Calculated properties

indium zinc oxide (amorphous, 1 In per 3 Zn), O atom (bonded to 1 In and 3 Zn; 2.82 Å from the defect) at an O vacancy (charge 0; the missing O was bonded to 2 In and 2 Zn; nearest metals In at 1.7 Å, Zn at 2.3 Å, In at 2.5 Å, Zn at 2.6 Å and Zn at 3.1 Å); HSE06 on r2SCAN geometries (remark: such values missed their lab check; a learned potential made the glass; it may ionize in a larger cell; includes a lasting rearrangement of the glass); ¹⁷O NMR quadrupolar coupling parameter C_Q 1.95 MHz
a single Co adatom on bare TiN(111), ending in Ti; rev-vdW-DF2 (remark: the same calculation in r2SCAN+rVV10 missed its lab check on barriers; the program warned about an electronic state; functionals disagree on its spin); lowest hopping diffusion barrier 0.160 eV
the gas-phase reaction Ti(NMe2)3(acac) → Ti(NMe2)2(acac) + NMe2, acac: acetylacetonato; PBE0-D3(BJ) (remark: not checked against measurements); bond-breaking enthalpy at 298 K 225.3 kJ mol⁻¹; reaction entropy at a temperature of 298 K and a pressure of 1 bar 192 J/(mol K)
AlCu in C2/m, substitutional W on the Cu site (W_Cu), the 4i Cu site whose nearest neighbor is Al at 2.49 Å, cell with β = 125°; DFT-PBEsol (remark: not checked against measurements); formation energy relative to the most stable W site in the extreme Cu-rich limit, where a native defect has zero formation energy 0.00 eV; formation energy relative to the most stable W site in the extreme Al-rich limit, where a native defect has zero formation energy 0.00 eV; defect formation energy relative to the lowest-energy W site, with chemical potentials halfway between their extremes 0.00 eV
underdense amorphous InGaZnO₄ of density 5.24 g/cm³, In atom (bonded to 4 O; to 5 O without the defect; 2.72 Å from the defect) at an O vacancy holding two H (charge +2; as one H on metal and a hydroxyl; the missing O was bonded to 2 In and 2 Zn; nearest metals Zn at 1.9 Å, Zn at 2.0 Å, In at 2.3 Å, In at 2.7 Å and Ga at 3.5 Å); LAK on r2SCAN geometries (remark: such values missed their lab check, which had only other elements; a learned potential made the glass); ¹¹⁵In C_Q -106 MHz
hydroxylated α-Al2O3(0001), with 15.3 bridging OH per nm², reaction O-AlMe(OiPr)* + O3 → O-Al(OiPr)(OOOMe)* (oxidant's insertion; following O-H* + AlMe2(OiPr) → O-AlMe(OiPr)* + CH4; the grafted Al is bonded to one O and one OH of the surface), 1.37 nm² cell; RPBE//r2SCAN+rVV10 (remark: not checked against measurements); reaction energy relative to the separated reactants -2.40 eV; energy of reaction from isolated reactants to product, at the best site identified -2.68 eV
elementary step CH₂CHCH₂* + * → CH₂CCH₂* + H* on θ-CuAl₂(001) with Al termination; rev-vdW-DF2 (remark: not checked against measurements); reaction energy at infinite separation of the adsorbed species 0.39 eV
the gas-phase dissociative electron attachment e⁻ + GeMe3(dmae) → GeMe3 + dmae⁻, dmae: 2-dimethylaminoethoxo; r2SCAN-D4//ωB97X-D3(BJ) (remark: not checked against measurements); thermochemical threshold at 0 K 2.05 eV
the reaction NH* → H* + N* on Mo/Si-terminated tetragonal MoSi2(110); rev-vdW-DF2 (remark: not checked against measurements); reaction energy at infinite separation of the adsorbed species 0.14 eV
amorphous Ga2O3, O atom (neighbours Ga at 1.85 Å (which has 4 O), Ga at 1.86 Å (4 O), Ga at 1.91 Å (3 O); 2.91 Å from the defect) at an O vacancy holding one H (charge 0; as H on metal; the missing O was bonded to 3 Ga; nearest metals Ga at 1.8 Å, Ga at 2.0 Å, Ga at 2.2 Å, Ga at 3.2 Å and Ga at 3.3 Å); HSE06 on r2SCAN geometries (remark: not checked against measurements; a learned potential made the glass; this form is never the stable one in HSE06); ¹⁷O Fermi contact term -99.0 MHz; smallest-magnitude principal value of the ¹⁷O hyperfine tensor -91.0 MHz; intermediate-magnitude ¹⁷O A-tensor principal component -91.0 MHz; ¹⁷O HFC tensor principal value of greatest magnitude -115 MHz
C in Fd3̄m, Fe in an interstitial position (Feᵢ), charge +1, 1 unpaired electron; DFT-HSE06 (remark: from a small supercell, whose images affect the defect strongly); on-site spring constant k_min of iron in the most compliant direction 45.3 eV/Å²; Fe self-force constant in the principal direction of intermediate stiffness 51.6 eV/Å²; on-site spring constant k_max of iron in the direction of greatest stiffness 73.3 eV/Å²
MgO in Fm-3m, interstitial Cu; DFT-HSE06 (remark: a lower state may be missing; less sure for a partly filled d or f shell; the host's gap may be too narrow; this method missed its lab check); (2+/1+) double donor level above the valence band 0.99 eV; (2+/1+) double donor level below the conduction band 5.55 eV; (1+/0) donor level above the valence band 6.39 eV; (1+/0) donor level below the conduction band 0.15 eV
surface reaction *BF → *B + *F on the Mo(321) surface already carrying 23.4 boron atoms per nm², 1.11 nm² cell; RPBE//rev-vdW-DF2 (remark: the layer has a lower arrangement that the search missed); activation barrier relative to the adsorbed reactant 1.14 eV; ΔΔE_TS (covered − clean, each vs. gas phase) 0.78 eV
Cl adatom on GaN(0001) with 3/4 of the top-layer Ga atoms capped by NH₂ and 1/4 by NH₃, coverage 0.95 per nm²; HSE06-D3//r2SCAN+rVV10 (remark: not checked against measurements; the slab has an unscreened polarization field); adsorption energy, defined as E(adsorbate/surface) − E(surface) − E(free adsorbate) -1.19 eV; adsorption energy relative to ½ Cl₂ 0.12 eV
purple plague (Al₂Au) in Fm3̄m; RPBE; a-axis lattice constant 6.0996 angstrom [observed: a = 6 Å (fluorite, 298 K)]
perovskite SrTiO3 with 1 Zr for Ti in 4 formula units, (111) film clamped to the lattice of SrRuO3, space group P1, pseudocubic axes a ≤ b ≤ c; DFT (LDA) (remark: not checked against measurements; for one orientation of the dopants); cell parameter a 3.870 angstrom; lattice parameter b 3.885 angstrom; cell length c 3.918 angstrom; cell volume per formula unit 58.89 Å^3; avg. ∠M–X–M (X = anion linking MX₆ octahedra) 165.2 degrees; maximum absolute deviation of the lattice angles α, β, γ from 90° 1.1 degrees
Co(0001) (clean surface), ordered monolayer of the amine C8H19N (R-NH2 → RNH2*, R = octyl), 5.44 molecules per nm², 2 per cell; rev-vdW-DF2 (remark: not checked against measurements; uncertain by about 0.2 μB); adsorption-induced change in the spin magnetic moment of the ferromagnetic slab -0.2 μB per molecule
an O vacancy near the interface of monoclinic HfO2(001) on amorphous SiO2, 2.6 Å into the monoclinic HfO2 from interface 2, at a site bonded to 4 Hf; DFT-HSE06 (remark: one site in one model; this method missed its lab check); Fermi contact coupling of 177Hf at the atom carrying the most spin, charge state +1 58.3 MHz
orthorhombic Ta₂Bi₂SrO₉ in Cmc2₁, substitutional Nb on the Bi site (Nb_Bi); DFT-r2SCAN (remark: the spin is unsure); unpaired electron number in the q = +2 state 0.0; unpaired electron number in the q = +1 state 1
ZrO₂ in the tetragonal P42/nmc phase with 6.25% germanium substitution on the cation sublattice, clamped to the polar phase's (111) plane at +2% biaxial strain, in its own lowest orientation, one quasi-random Zr30Ge2O64 cell; DFT-r2SCAN (remark: the same calculation in r2SCAN+rVV10 missed its lab check; the polar phase is strongly distorted; the tetragonal cell is distorted, and is tetragonal only on average); energy relative to the polar o-phase (Pca2_1) film -17.5 meV per formula unit
the reaction CH3Cl* → CH3* + Cl* on Si-terminated tetragonal WSi2(112); harmonic transition-state theory on RPBE//rev-vdW-DF2; log10 of the rate constant of the forward reaction in s⁻¹ at 200 °C 4.7; log10 of the rate constant of the forward reaction in s⁻¹ at 300 °C 6.0; log10 of the rate constant of the forward reaction in s⁻¹ at 400 °C 6.8; base-10 logarithm of the per-site reverse rate constant in s⁻¹ at 300 °C and unit coverages -14.7; log10 of the reaction probability per incident gas molecule at 300 °C -9.4
α-cristobalite SiO2(101) with 4.9 Si-H per nm², etch step (*O)3SiH + HF(g) → (*O)3SiF + H2(g) (HF replacing H), 1.63 nm² cell; rev-vdW-DF2//r2SCAN+rVV10 (remark: not checked against measurements); E_ads of the reactant (negative if bound) -0.29 eV; E(separated products) − E(separated reactants) -1.37 eV; energy change on forming the adsorbed products from the separated reactants -1.44 eV; desorption energy of the gas-phase product 0.06 eV
the reaction Ni(tmeda)Cl2* + AlH2* → Ni(tmeda)Cl* + AlH2Cl* on Al/Ni-terminated NiAl(110), tmeda: tetramethylethylenediamine; r2SCAN+rVV10//rev-vdW-DF2 (remark: the same calculation in rev-vdW-DF2 missed its lab check; the saddle is only one stage's, and another may be higher; DFT didn't follow the whole path); activation barrier with respect to the separately adsorbed reactants 0.29 eV
aqueous Zr(OH)₃-OZr(OH)₃ + HBr reaction (Zr–O cleavage, ZrO₂ cluster model), 3 further explicit waters, etchant at 1 mol/L, its parts already together, a path on which the metal first binds the new group; ωB97M-V/C-PCM//B3LYP-D4 (remark: this method missed its lab check; the metal has fewer neighbors than in many solids, so may react far more easily than its film; the metal may hold too few waters; ωB97M-V's barriers on metals are below measured ones; forms with a further bridge, which can be much lower, were left out); Gibbs energy of activation at 25 °C taken as the largest increase from the reactants or any preceding minimum 60.4 kJ mol⁻¹; log10 k (Eyring, per bond, k in s⁻¹, 25 °C, 1 M preassociated etchant) 2.2
amorphous indium gallium zinc oxide with an atomic ratio of In:Ga:Zn = 3:1:2, nearest metal to an H on metal at interstitial H (charge -1); r2SCAN ΔSCF (remark: not checked against measurements; a learned potential made the glass; without the cell's charged background, about 0.2 eV higher per unit of positive charge; some sites include a lasting rearrangement of the glass; most sites probably have a lower form); mean In 3d core-level binding-energy shift over 8 In sites (relative to the In mean in the defect-free film) -0.08 eV; lowest shift in In 3d core-electron binding energy (ΔCEBE) among 8 indium sites, measured from the indium mean in the defect-free film -0.45 eV; E_b(In 3d, highest of 8 In sites) − E_b(In 3d, defect-free film mean) 0.19 eV; relative In 3d binding energy (In mean in the defect-free film set to zero), mean across the 3 sites with 4 O + 1 H coordination 0.05 eV; relative In 3d binding energy (In mean in the defect-free film set to zero), mean across the 5 sites with 5 O + 1 H coordination -0.16 eV
wurtzite CdS in P6₃mc, Cu in an interstitial position (Cuᵢ); HSE06 + a hydrogenic model with r2SCAN's band mass (remark: a lower state may be missing; less sure for a partly filled d or f shell; this method missed its lab check); (1+/0) donor level above the valence band 2.20 eV; (1+/0) donor level below the conduction band 0.03 eV
elementary step CH₃CH(CH₃)NCCHN* → CH₃C(CH₃)NCCHN* + H* at the Al/Co-terminated (110) surface of CoAl; RPBE//rev-vdW-DF2; activation barrier relative to the adsorbed reactant 1.00 eV
silicon (100)-(2×1) with a single hydrogen on each dimer atom, etch step (*Ge)(*Si)(*SiH)SiF + HF(g) → (*Si)(*SiH)SiF2 + *GeH (HF breaking the Si-Ge back bond; Ge in place of one of the site's Si neighbours), 1.18 nm² cell; ωB97M-V//r2SCAN+rVV10 with a CCSD(T) cluster correction (remark: not checked against measurements); reactant adsorption energy before reaction (negative means binding) -0.33 eV; reaction energy from the separated reactants to the product -0.61 eV
amorphous indium gallium zinc oxide with an atomic ratio of In:Ga:Zn = 5:1:3, O atom (neighbours Zn at 2.11 Å (which has 4 O), In at 2.12 Å (5 O), Zn at 2.20 Å (5 O), In at 2.32 Å (5 O); 2.54 Å from the defect) at an O vacancy (charge +2; the missing O was bonded to 3 In; nearest metals In at 2.3 Å, In at 2.6 Å, In at 2.6 Å, Zn at 2.9 Å and In at 2.9 Å), 1 eV broadening, energy scale calibrated to ZnO's measured peak; r2SCAN with half a core hole (remark: not checked against measurements; a learned potential made the glass); O K-edge absorption intensity at the top of peak 1 of 2 (as a cross section) 1.06 Mb; O K-edge absorption cross section at the 2nd of 2 peaks 1.08 Mb
first intermediate of Si–O bond scission in SiF₃-OSi(OH)₃ (SiO₂ cluster model) by H₃PO₄ in water, 3 further explicit waters, etchant at 1 mol/L, associative path; at this point: adduct; ωB97M-V/SMD//B3LYP-D4; Si–O(leaving group) Wiberg bond index 0.69; intrinsic atomic orbital (IAO) charge on the Si center 2.02 e; IAO-derived partial atomic charge on the O being displaced -1.03 e
amorphous indium gallium zinc oxide with an atomic ratio of In:Ga:Zn = 3:1:1, O atom (bonded to 2 In and 1 Ga; 2.99 Å from the defect) at an O vacancy (charge +2; the missing O was bonded to 2 In and 2 Zn; nearest metals In at 2.2 Å, In at 2.3 Å, Zn at 2.4 Å, Zn at 2.8 Å and Zn at 3.0 Å); DFT-r2SCAN (remark: such values missed their lab check; a learned potential made the glass); ¹⁷O NMR quadrupolar coupling parameter C_Q 2.79 MHz; η_Q 0.69
the gas-phase dissociative electron attachment e⁻ + WCl3Br2 → WCl3Br⁻ + Br; PBE0-D3(BJ)//ωB97X-D3(BJ) (remark: not checked against measurements); thermochemical threshold at 0 K -0.02 eV